- trigonal Au1 Bi1 Ni1 Sn1(11-20) surface in P3m1, slab thickness = 6.3 Å: DFT (r2SCAN) work function 4.49 eV